DFT (PBEsol) predicts that the Y-Pt-Zn compound Y5PtZn4 (P4/mmm, tetragonal) has a softest optical mode frequency at q = 0 (negative if unstable) of 47.78 1/cm.